First-principles data

With PBEsol+SOC, we obtain for ScAlSi$_2$ (space group P-3m1, #164) a D(E) averaged from about 0.2 eV below to about 0.2 eV above E$_F$ of 0.271 states/eV per atom.

Calculations on Zr$_4$BN$_3$ (space group Pm-3m, #221) (at 8 GPa) with DFT-HSE06 yield a D(E) averaged from about 0.2 eV below to about 0.2 eV above E$_F$ of 0.266 states/eV per atom.

Calculations on titanium(IV) selenide (TiSe$_2$) (space group R-3m, #166) (at 4 GPa) with r2SCAN+D3(BJ) yield a D(E) averaged from about 0.2 eV below to about 0.2 eV above E$_F$ of 0.259 states/eV per atom and a mean Fermi speed of 4.017 10⁵ m/s.

Calculations on La$_2$FeIr$_4$Pb$_3$ (space group P-4m2, #115) with DFT-PBEsol yield a D(E) averaged from about 0.2 eV below to about 0.2 eV above E$_F$ of 0.790 states/eV per atom, a spin polarisation near the Fermi level of -30.86 %, a G$_{Hill}$ of 21.86 GPa, a Hill-averaged Young's modulus of 62.03 GPa, a single-crystal elastic constant C11 of 144.7 GPa and a single-crystal elastic constant C12 of 108.2 GPa.

With DFT (LDA), we obtain for TiNi$_3$SiGe (space group P-6m2, #187) (at 4 GPa) a D(E) averaged from about 0.2 eV below to about 0.2 eV above E$_F$ of 0.704 states/eV per atom.

Calculations on AgCuSn (space group I4/mmm, #139) with DFT-HSE06 yield a D(E) averaged from about 0.2 eV below to about 0.2 eV above E$_F$ of 0.252 states/eV per atom.

Calculations on PdNb$_2$S$_6$ (space group C2/m, #12) (at 1 GPa) with r2SCAN+rVV10 yield a D(E) averaged from about 0.2 eV below to about 0.2 eV above E$_F$ of 0.143 states/eV per atom.

Calculations on Co$_4$PtPd$_3$ (space group R3m, #160) with DFT (LDA) yield a D(E) averaged from about 0.2 eV below to about 0.2 eV above E$_F$ of 1.045 states/eV per atom, a spin polarisation near the Fermi level of -54.07 % and a maximum spin magnetic moment on a single atom of 1.788 Bohr magnetons.

Calculations on Ca$_3$ZnO (space group Pm-3m, #221) (+2% biaxial strain in the (110) plane) with HISS yield a D(E) averaged from about 0.2 eV below to about 0.2 eV above E$_F$ of 0.406 states/eV per atom, an energy relative to the unstrained structure of 5.111 meV atom⁻¹ and a mean biaxial stress (tension positive) of 1.928 GPa.

Calculations on ScNiAl2 (space group Cmcm) (+3.6% uniaxial strain along [100], other dimensions held) with DFT-PBEsol yield a D(E) averaged from about 0.2 eV below to about 0.2 eV above E$_F$ of 0.479 states/eV per atom, an energy relative to the unstrained structure of 11.67 meV atom⁻¹ and a stress along the uniaxial loading direction (positive for tension) of 6.559 GPa.

With DFT-PBEsol, we obtain for Ta$_5$VAu$_2$ (space group P-4m2, #115) a D(E) averaged from about 0.2 eV below to about 0.2 eV above E$_F$ of 1.222 states/eV per atom, a spin polarisation near the Fermi level of 13.03 % and a maximum spin magnetic moment on a single atom of 0.944 Bohr magnetons.

Calculations on body-centered cubic elemental lead (-0.5% uniaxial strain along [001]) with DFT-r2SCAN yield a D(E) averaged from about 0.2 eV below to about 0.2 eV above E$_F$ of 0.571 states/eV per atom, a mean Fermi speed of 13.59 10⁵ m/s, an energy relative to the unstrained structure of -0.203 meV atom⁻¹ and a stress along the uniaxial loading direction (positive for tension) of 0.307 GPa.

With DFT-HSE06, we obtain for Co$_3$Si (space group P6$_3$/mmc, #194) (+3% uniaxial strain along [0001]) a D(E) averaged from about 0.2 eV below to about 0.2 eV above E$_F$ of 0.496 states/eV per atom, an energy relative to the unstrained structure of 12.47 meV atom⁻¹ and a stress along the uniaxial loading direction (positive for tension) of 13.29 GPa.

Calculations on V2B (space group I4/mcm) with DFT (LDA) yield a D(E) averaged from about 0.2 eV below to about 0.2 eV above E$_F$ of 0.607 states/eV per atom.

With HSE03, we obtain for CrB-type tungsten monoboride (+2.4% biaxial strain in the (001) plane) a D(E) averaged from about 0.2 eV below to about 0.2 eV above E$_F$ of 0.376 states/eV per atom, a mean Fermi speed of 7.250 10⁵ m/s, an energy relative to the unstrained structure of 23.83 meV atom⁻¹ and a mean biaxial stress (tension positive) of 14.60 GPa.

Calculations on Sc$_2$O (space group P-3m1, #164) with DFT-HSE06 yield a D(E) averaged from about 0.2 eV below to about 0.2 eV above E$_F$ of 0.621 states/eV per atom and a mean Fermi speed of 3.962 10⁵ m/s.

Calculations on Ti$_6$ZnGa (space group Pm-3, #200) with DFT-r2SCAN yield a D(E) averaged from about 0.2 eV below to about 0.2 eV above E$_F$ of 0.751 states/eV per atom.

Calculations on BaVCoP$_2$ (space group I-4m2, #119) (at 6 GPa) with MN15-L yield a D(E) averaged from about 0.2 eV below to about 0.2 eV above E$_F$ of 0.460 states/eV per atom, a spin polarisation near the Fermi level of -39.51 % and a maximum spin magnetic moment on a single atom of 1.425 Bohr magnetons.

Calculations on Ir$_4$CoAl$_5$ (space group P4/mmm, #123) (+2.4% biaxial strain in the (001) plane) with MN15-L yield a D(E) averaged from about 0.2 eV below to about 0.2 eV above E$_F$ of 0.204 states/eV per atom, a spin polarisation near the Fermi level of 17.04 % and a maximum spin magnetic moment on a single atom of 0.920 Bohr magnetons.

With DFT (LDA), we obtain for Sc$_2$NiAl$_3$ (space group R-3m, #166) a D(E) averaged from about 0.2 eV below to about 0.2 eV above E$_F$ of 0.788 states/eV per atom.

With GW (G0W0 from PBE), we obtain for WAl$_3$ (space group I4/mmm, #139) a D(E) averaged from about 0.2 eV below to about 0.2 eV above E$_F$ of 0.659 states/eV per atom and a mean Fermi speed of 4.107 10⁵ m/s.

Calculations on Mn$_4$FePtNi$_4$ (space group P4mm, #99) (-0.8% biaxial strain in the (001) plane) with optB88-vdW yield a D(E) averaged from about 0.2 eV below to about 0.2 eV above E$_F$ of 0.867 states/eV per atom, a spin polarisation near the Fermi level of -31.91 % and a maximum spin magnetic moment on a single atom of 3.388 Bohr magnetons.

With BEEF-vdW, we obtain for nickelous oxide (NiO) (space group I4/m, #87) a D(E) averaged from about 0.2 eV below to about 0.2 eV above E$_F$ of 0.847 states/eV per atom.

Calculations on 4H-metallic silver (space group P6$_3$/mmc, #194) with SCAN yield a D(E) averaged from about 0.2 eV below to about 0.2 eV above E$_F$ of 0.265 states/eV per atom and a mean Fermi speed of 14.32 10⁵ m/s.

Calculations on Y$_2$PdAu$_3$Ga$_4$ (space group P-4m2, #115) (on the lattice of Y2PdCu3Ga4) with DFT-PBEsol yield a D(E) averaged from about 0.2 eV below to about 0.2 eV above E$_F$ of 0.447 states/eV per atom.

Calculations on Nb$_3$Ru (space group Cmcm, #63) (+2% biaxial strain in the (001) plane) with OFR2 yield a D(E) averaged from about 0.2 eV below to about 0.2 eV above E$_F$ of 0.608 states/eV per atom.

Calculations on Hf$_5$Ag$_3$ (space group P4/mmm, #123) (on the lattice of Hf5Pd3) with DFT-r2SCAN yield a D(E) averaged from about 0.2 eV below to about 0.2 eV above E$_F$ of 0.717 states/eV per atom.

Calculations on CoAg$_2$CuSn$_4$ (space group P3m1, #156) with r2SCAN+rVV10 yield a D(E) averaged from about 0.2 eV below to about 0.2 eV above E$_F$ of 0.390 states/eV per atom.

With HISS, we obtain for Fe2MnB2 (space group P4/mbm) a D(E) averaged from about 0.2 eV below to about 0.2 eV above E$_F$ of 0.177 states/eV per atom, a spin polarisation near the Fermi level of 28.36 % and a maximum spin magnetic moment on a single atom of 3.427 Bohr magnetons.

With vdW-DF-cx, we obtain for Li$_3$Ga (space group Fm-3m, #225) a D(E) averaged from about 0.2 eV below to about 0.2 eV above E$_F$ of 0.392 states/eV per atom and a mean Fermi speed of 8.168 10⁵ m/s.

With DFT-HSE06, we obtain for WNi8 (space group I4/mmm) (+1.2% uniaxial strain along [100]) a D(E) averaged from about 0.2 eV below to about 0.2 eV above E$_F$ of 0.579 states/eV per atom, an energy relative to the unstrained structure of 1.281 meV atom⁻¹ and a stress along the uniaxial loading direction (positive for tension) of 2.782 GPa.

With DFT-PBEsol, we obtain for Zr$_7$Mn$_2$ (space group C2/m, #12) a D(E) averaged from about 0.2 eV below to about 0.2 eV above E$_F$ of 0.945 states/eV per atom.